DFT results

| formula | symmetry | case | method | remark | result |
|---|---|---|---|---|---|
| α-Al2O3 | R-3c | C on O's site next to La on Al's site, charge +1, spin 1/2, about C1 symmetry, nucleus: La with 9 O at 2.16 to 2.99 Å and 1 C at 2.38 Å, part of the defect, 2.38 Å from the atom with the most spin | r2SCAN on HSE06 geometries | this charge is never the stable one | site spin magnetisation (Voronoi-cell integration) 0.013 electrons |
| 3C-silicon carbide | - | Mg substitutional on Si, 3C polytype, charge +1, spin 3/2, about Td symmetry, nucleus: Si with 4 C at 1.88 Å, 4.61 Å from the atom with the most spin, mean of 12 alike | hybrid DFT (HSE06) | - | site spin magnetisation (Voronoi-cell integration) 0.005 electrons; atomic p spin population ρ_p (PAW sphere) 0.003 electrons; integrated d spin density inside the atomic PAW sphere 0.001 electrons |
| h-boron nitride | - | Si-H pair (Si(B)–Hᵢ), at the measured lattice, charge +1, spin 1/2, about Cs symmetry, nucleus: Si with 3 N at 1.69 to 1.80 Å, part of the defect and with the most spin | r2SCAN on HSE06 geometries | this charge is never the stable one | site spin magnetisation (Voronoi-cell integration) 0.579 electrons |
| monoclinic hafnium oxide | #14 | W-Y pair (W(Hf)–Y(Hf)), charge -1, spin 1, about C1 symmetry, nucleus: Hf with 7 O at 2.04 to 2.23 Å, 3.4 Å from the atom with the most spin | DD-PBE0 on HSE06 geometries | - | site spin magnetisation (Voronoi-cell integration) 0.004 electrons |
| beta-Si3N4 | P63/m | Re on Si's site, charge +1, spin 1, about Cs symmetry, nucleus: Si with 4 N at 1.71 to 1.74 Å, 3.01 Å from the atom with the most spin, mean of 2 alike | r2SCAN on HSE06 geometries | - | site spin magnetisation (Voronoi-cell integration) 0.015 electrons |
| zinc-blende gallium arsenide | #216 | B-Ga pair (B(Ga)–Ga(As)), charge +1, spin 1/2, about Cs symmetry, nucleus: Ga with 4 As at 2.45 to 2.47 Å, 6.24 Å from the atom with the most spin, mean of 2 alike | PBEsol on HSE06 geometries | probably depends on the cell's size | site spin magnetisation (Voronoi-cell integration) 0.017 electrons |
| HfSiO4 | I41/amd | F on O's site next to interstitial H, charge -1, spin 1/2, about C1 symmetry, nucleus: Si with 4 O at 1.62 to 1.63 Å, 2.98 Å from the atom with the most spin | PBEsol on HSE06 geometries | this charge is never the stable one | site spin magnetisation (Voronoi-cell integration) 0.004 electrons |
| alpha-quartz silica | #154 | Re substitutional on Si, charge +2, spin 1/2, about C2 symmetry, nucleus: Re with 4 O at 1.77 Å, part of the defect and with the most spin | DD-PBE0 on HSE06 geometries | - | site spin magnetisation (Voronoi-cell integration) 0.677 electrons |
| IGZO | #10 | Mn substitutional on Ga, Ga and Zn ordered in rows, charge -1, spin 5/2, about Cs symmetry, nucleus: Zn with 4 O at 1.93 to 2.01 Å, 3.33 Å from the atom with the most spin, mean of 2 alike | r2SCAN on HSE06 geometries | - | site spin magnetisation (Voronoi-cell integration) 0.005 electrons |
| rutile tin dioxide | #136 | Sc substitutional on Sn, charge 0, spin 1/2, about Cs symmetry, nucleus: Sn with 6 O at 2.06 to 2.08 Å, 4.8 Å from the atom with the most spin, mean of 2 alike | hybrid DFT (HSE06) | - | site spin magnetisation (Voronoi-cell integration) 0.000 electrons |
| wurtzite AlN | P63mc | Zr on Al's site next to a vacancy of N, charge -1, spin 1/2, about Cs symmetry, nucleus: Al with 4 N at 1.87 to 1.90 Å, 5.3 Å from the atom with the most spin, mean of 2 alike | PBEsol on HSE06 geometries | - | site spin magnetisation (Voronoi-cell integration) 0.011 electrons |
| monoclinic zirconia | #14 | Ge-Ta pair (Ge(Zr)–Ta(Zr)), charge 0, spin 1/2, about C1 symmetry, nucleus: Zr with 7 O at 2.05 to 2.28 Å, 3.65 Å from the atom with the most spin | PBEsol on HSE06 geometries | this charge is never the stable one | site spin magnetisation (Voronoi-cell integration) 0.014 electrons |